Simulation summary

compound	symmetry	system	method	surface energy [J/m²]
Cs2PdHgCl6	I4/mmm	(100) surface, 7.4 Å film	HSE06	0.11